First-principles data

PBEsol gives AlGaTi(001) surface [I41/amd, No. 141] (18.0 Å thick layer) a surface energy of 1.78 J m⁻².